DFT results

C segregant at the coincidence interface between Cu(111) and β-Si3N4(0001), preferred site, area per solute 0.50 nm², surface cell ratio 9:1, relative rotation 0°, residual Si3N4 strain -0.3% / -0.3%
functional: DFT (r2SCAN)
remark: an idealized interface, with no sites tried inside the Si3N4
shortest C-Si distance from the solute: 1.89 Å
shortest C-Cu distance from the solute: 1.95 Å
Bader charge of the C solute: -1.48 e
Hirshfeld magnetic moment of the C solute: 0.00 μB
Voronoi volume of the C solute: 9.1 Å³

interstitial C at the (113) twin boundary in C54 TiSi2, most stable site, one solute atom per 0.72 nm², with a the shortest axis and c the longest
functional: DFT (r2SCAN)
shortest C-Si distance from the solute: 1.88 Å
shortest C-Ti distance from the solute: 2.03 Å
Bader charge of the C solute: -2.25 e
Voronoi volume of the C solute: 9.6 Å³

interstitial C at the (101) twin boundary in MnP-type NiSi, most stable site, one solute atom per 1.01 nm²
functional: DFT (r2SCAN)
shortest C-Si distance from the solute: 1.94 Å
shortest C-Ni distance from the solute: 1.96 Å
Bader charge of the C solute: -1.31 e
Voronoi volume of the C solute: 8.9 Å³